crystal  space group  system  theory  remark  result
WC (tungsten carbide)  No. 187  unsupported Ø 1.33 nm nanowire with [0001] axial orientation, made, 38 atoms per unit cell, composition W19C19, T = 300 K, transport along the wire axis  RPBE on rescaled r2SCAN geometries  not checked against measurements; partly reconstructed from the ideal cut; functionals differ widely on its moments; the k-mesh may miscount a channel  ballistic conductance (Fermi level shifted by -0.2 eV) 11.5 G₀; ballistic conductance (Fermi level shifted by -0.1 eV) 10.5 G₀; ballistic conductance (Fermi level shifted by +0.1 eV) 11.3 G₀; ballistic conductance (Fermi level shifted by +0.2 eV) 10.4 G₀
NbAs (niobium arsenide)  No. 109  unsupported Ø 0.62 nm nanowire with [100] axial orientation, made, 6 atoms per unit cell, composition Nb3As3, T = 300 K, transport along the wire axis  r2SCAN meta-GGA  not checked against measurements  ballistic conductance 5.00 G₀; ballistic conductance per cross-sectional area 1.26 ×10¹⁵ S/m²; ratio to the bulk's ballistic conductance per area 25.0; ratio to the bulk's conductivity (at the same constant relaxation time) 27.3
Ta (tantalum metal)  No. 229  unsupported Ø 0.46 nm nanowire with [100] axial orientation, made, 3 atoms/cell, 300 K, I ∥ wire axis  PBEsol on rescaled r2SCAN geometries  not checked against measurements; functionals differ widely on its moments; very sensitive to the Fermi level  ballistic conductance (Fermi level shifted by -0.2 eV) 3.89 G₀; ballistic conductance (Fermi level shifted by -0.1 eV) 3.83 G₀; ballistic conductance (Fermi level shifted by +0.1 eV) 2.08 G₀; ballistic conductance (Fermi level shifted by +0.2 eV) 1.06 G₀
CoAl (cobalt aluminide)  No. 221  unsupported Ø 0.42 nm nanowire with [111] axial orientation, made, 6 atoms per unit cell, composition Al3Co3, T = 300 K, transport along the wire axis  DFT (PBEsol)  not checked against measurements  ballistic conductance 3.47 G₀; ballistic conductance per cross-sectional area 1.95 ×10¹⁵ S/m²; ratio to the bulk's ballistic conductance per area 4.44; ratio to the bulk's conductivity (at the same constant relaxation time) 4.62; share of the ballistic conductance in the majority spin channel 43 %
TiSi (titanium monosilicide)  No. 62  unsupported Ø 0.59 nm nanowire with [100] axial orientation, made, 12 atoms per unit cell, composition Ti6Si6, T = 300 K, transport along the wire axis  r2SCAN meta-GGA  not checked against measurements; partly reconstructed from the ideal cut; magnetic here, unlike the bulk, perhaps spuriously; gapped, so only thermal carriers conduct and the value is very unsure  ballistic conductance 0.0021 G₀; ballistic conductance per cross-sectional area 0.0006 ×10¹⁵ S/m²; ratio to the bulk's ballistic conductance per area 0.0026; ratio to the bulk's conductivity (at the same constant relaxation time) 0.0009
Nb (niobium metal)  No. 229  unsupported Ø 0.57 nm nanowire with [111] axial orientation, made, 4 atoms/cell, 300 K, I ∥ wire axis  RPBE on rescaled r2SCAN geometries  not checked against measurements  ballistic conductance 4.52 G₀; ballistic conductance per cross-sectional area 1.36 ×10¹⁵ S/m²; ratio to the bulk's ballistic conductance per area 0.739; ratio to the bulk's conductivity (at the same constant relaxation time) 0.537; share of the ballistic conductance in the majority spin channel 56 %
RhAl (rhodium aluminide)  No. 221  unsupported Ø 1.55 nm nanowire with [111] axial orientation, made, 74 atoms per unit cell, composition Al37Rh37, T = 300 K, transport along the wire axis  r2SCAN meta-GGA  not checked against measurements; a slightly lower magnetic state may exist; the k-mesh may miscount a channel  ballistic conductance (Fermi level shifted by -0.2 eV) 9.97 G₀; ballistic conductance (Fermi level shifted by -0.1 eV) 9.31 G₀; ballistic conductance (Fermi level shifted by +0.1 eV) 6.19 G₀; ballistic conductance (Fermi level shifted by +0.2 eV) 5.47 G₀
RuAl (ruthenium aluminide)  No. 221  unsupported Ø 0.96 nm nanowire with [111] axial orientation, made, 28 atoms per unit cell, composition Al14Ru14, T = 300 K, transport along the wire axis  PBEsol on rescaled r2SCAN geometries  not checked against measurements; functionals differ widely on its moments  ballistic conductance (Fermi level shifted by -0.2 eV) 5.84 G₀; ballistic conductance (Fermi level shifted by -0.1 eV) 6.09 G₀; ballistic conductance (Fermi level shifted by +0.1 eV) 5.59 G₀; ballistic conductance (Fermi level shifted by +0.2 eV) 3.91 G₀
CuAl2 (copper dialuminide)  No. 140  unsupported Ø 0.62 nm nanowire with [110] axial orientation, made, 18 atoms per unit cell, composition Al12Cu6, T = 300 K, transport along the wire axis  PBEsol on rescaled r2SCAN geometries  not checked against measurements; run without spin, though it may be magnetic  ballistic conductance (Fermi level shifted by -0.2 eV) 3.27 G₀; ballistic conductance (Fermi level shifted by -0.1 eV) 4.04 G₀; ballistic conductance (Fermi level shifted by +0.1 eV) 5.97 G₀; ballistic conductance (Fermi level shifted by +0.2 eV) 5.98 G₀
Pt (platinum)  No. 225  unsupported Ø 1.48 nm nanowire with [100] axial orientation, made, 45 atoms/cell, 300 K, I ∥ wire axis  PBEsol + non-self-consistent spin-orbit coupling  not checked against measurements; the k-mesh may miscount a channel  ballistic conductance 16.6 G₀; ballistic conductance per cross-sectional area 0.746 ×10¹⁵ S/m²; ratio to the bulk's ballistic conductance per area 0.424; ratio to the bulk's conductivity (at the same constant relaxation time) 0.140
Ir (iridium)  No. 225  unsupported Ø 0.84 nm nanowire with [100] axial orientation, made, 15 atoms/cell, 300 K, I ∥ wire axis  RPBE on rescaled r2SCAN geometries  not checked against measurements; the relaxation wasn't fully converged; functionals differ widely on its moments  ballistic conductance 8.75 G₀; ballistic conductance per cross-sectional area 1.20 ×10¹⁵ S/m²; ratio to the bulk's ballistic conductance per area 0.595; ratio to the bulk's conductivity (at the same constant relaxation time) 0.196; share of the ballistic conductance in the majority spin channel 48 %
Al  Fm-3m  free-standing 2.11 nm diameter [100] nanowire, 88 atoms per repeat, 300 K, current along the wire  PBEsol on rescaled r2SCAN geometries  not checked against measurements; the k-mesh may miscount a channel  ballistic conductance (Fermi level shifted by -0.2 eV) 51.2 G₀; ballistic conductance (Fermi level shifted by -0.1 eV) 53.3 G₀; ballistic conductance (Fermi level shifted by +0.1 eV) 46.6 G₀; ballistic conductance (Fermi level shifted by +0.2 eV) 46.0 G₀
PtAl intermetallic  No. 198  unsupported Ø 1.18 nm nanowire with [111] axial orientation, made, 64 atoms per unit cell, composition Al32Pt32, T = 300 K, transport along the wire axis  r2SCAN meta-GGA  not checked against measurements; the k-mesh may miscount a channel  ballistic conductance 3.36 G₀; ballistic conductance per cross-sectional area 0.237 ×10¹⁵ S/m²; ratio to the bulk's ballistic conductance per area 1.17; ratio to the bulk's conductivity (at the same constant relaxation time) 0.457
Mo2N (dimolybdenum nitride)  No. 141  unsupported Ø 0.55 nm nanowire with [110] axial orientation, made, 12 atoms per unit cell, composition Mo8N4, T = 300 K, transport along the wire axis  PBEsol on rescaled r2SCAN geometries  not checked against measurements; partly reconstructed from the ideal cut; functionals differ widely on its moments; its moments gain little, and may vanish with more k-points  ballistic conductance (Fermi level shifted by -0.2 eV) 0.911 G₀; ballistic conductance (Fermi level shifted by -0.1 eV) 1.46 G₀; ballistic conductance (Fermi level shifted by +0.1 eV) 1.06 G₀; ballistic conductance (Fermi level shifted by +0.2 eV) 0.867 G₀
TiSi2 (titanium disilicide)  No. 70  unsupported Ø 1.21 nm nanowire with [100] axial orientation, made, a < b < c setting, 39 atoms per wire unit cell, composition Ti13Si26, T = 300 K, transport along the wire axis  r2SCAN meta-GGA  not checked against measurements; partly reconstructed from the ideal cut  ballistic conductance 5.07 G₀; ballistic conductance per cross-sectional area 0.344 ×10¹⁵ S/m²; ratio to the bulk's ballistic conductance per area 0.514; ratio to the bulk's conductivity (at the same constant relaxation time) 0.193
RuSi (ruthenium monosilicide)  No. 221  unsupported Ø 0.93 nm nanowire with [100] axial orientation, made, 16 atoms per unit cell, composition Ru8Si8, T = 300 K, transport along the wire axis  RPBE on rescaled r2SCAN geometries  not checked against measurements; functionals differ widely on its moments; its moments gain little, and may vanish with more k-points  ballistic conductance 7.45 G₀; ballistic conductance per cross-sectional area 0.830 ×10¹⁵ S/m²; ratio to the bulk's ballistic conductance per area 1.87; ratio to the bulk's conductivity (at the same constant relaxation time) 0.802
RhSi (rhodium silicide)  No. 62  unsupported Ø 0.58 nm nanowire with [010] axial orientation, made, 6 atoms per unit cell, composition Rh3Si3, T = 300 K, transport along the wire axis  r2SCAN meta-GGA  not checked against measurements  ballistic conductance 1.99 G₀; ballistic conductance per cross-sectional area 0.579 ×10¹⁵ S/m²; ratio to the bulk's ballistic conductance per area 1.54; ratio to the bulk's conductivity (at the same constant relaxation time) 0.955
NiAl (nickel monoaluminide)  No. 221  unsupported Ø 1.15 nm nanowire with [110] axial orientation, made, 36 atoms per unit cell, composition Al18Ni18, T = 300 K, transport along the wire axis  RPBE on rescaled r2SCAN geometries  not checked against measurements; functionals differ widely on its moments; its moments gain little, and may vanish with more k-points  ballistic conductance 12.2 G₀; ballistic conductance per cross-sectional area 0.875 ×10¹⁵ S/m²; ratio to the bulk's ballistic conductance per area 0.878; ratio to the bulk's conductivity (at the same constant relaxation time) 0.453
VSi2  P6222  free-standing 0.79 nm diameter [2-1-10] nanowire, 18 atoms per repeat, as V6Si12, 300 K, current along the wire  RPBE on rescaled r2SCAN geometries  not checked against measurements; partly reconstructed from the ideal cut; functionals differ widely on its moments; very sensitive to the Fermi level  ballistic conductance 2.90 G₀; ballistic conductance per cross-sectional area 0.442 ×10¹⁵ S/m²; ratio to the bulk's ballistic conductance per area 1.06; ratio to the bulk's conductivity (at the same constant relaxation time) 1.48
NiSi2 (nickel disilicide)  No. 225  unsupported Ø 1.21 nm nanowire with [100] axial orientation, made, 48 atoms per unit cell, composition Ni16Si32, T = 300 K, transport along the wire axis  PBEsol on rescaled r2SCAN geometries  not checked against measurements  ballistic conductance (Fermi level shifted by -0.2 eV) 9.80 G₀; ballistic conductance (Fermi level shifted by -0.1 eV) 10.3 G₀; ballistic conductance (Fermi level shifted by +0.1 eV) 5.28 G₀; ballistic conductance (Fermi level shifted by +0.2 eV) 4.36 G₀
Cu (copper)  No. 225  unsupported Ø 1.35 nm nanowire with [100] axial orientation, made, 45 atoms/cell, 300 K, I ∥ wire axis  r2SCAN meta-GGA  not checked against measurements  ballistic conductance 18.4 G₀; ballistic conductance per cross-sectional area 0.990 ×10¹⁵ S/m²; ratio to the bulk's ballistic conductance per area 0.895; ratio to the bulk's conductivity (at the same constant relaxation time) 0.753
Ag (elemental silver)  No. 225  unsupported Ø 0.57 nm nanowire with [100] axial orientation, made, 6 atoms/cell, 300 K, I ∥ wire axis  PBEsol on rescaled r2SCAN geometries  not checked against measurements; very sensitive to the Fermi level  ballistic conductance 2.28 G₀; ballistic conductance per cross-sectional area 0.717 ×10¹⁵ S/m²; ratio to the bulk's ballistic conductance per area 0.824; ratio to the bulk's conductivity (at the same constant relaxation time) 0.647
PtSi  Pnma  free-standing 0.45 nm diameter [100] nanowire, 6 atoms per repeat, as Pt3Si3, 300 K, current along the wire  r2SCAN meta-GGA  not checked against measurements; partly reconstructed from the ideal cut  ballistic conductance (Fermi level shifted by -0.2 eV) 0.207 G₀; ballistic conductance (Fermi level shifted by -0.1 eV) 0.0054 G₀; ballistic conductance (Fermi level shifted by +0.1 eV) 0.0061 G₀; ballistic conductance (Fermi level shifted by +0.2 eV) 0.227 G₀
Al3Sc  Pm-3m  free-standing 1.68 nm diameter [111] nanowire, 92 atoms per repeat, as Al69Sc23, 300 K, current along the wire  RPBE on rescaled r2SCAN geometries  not checked against measurements; the k-mesh may miscount a channel  ballistic conductance 5.83 G₀; ballistic conductance per cross-sectional area 0.199 ×10¹⁵ S/m²; ratio to the bulk's ballistic conductance per area 0.372; ratio to the bulk's conductivity (at the same constant relaxation time) 0.0761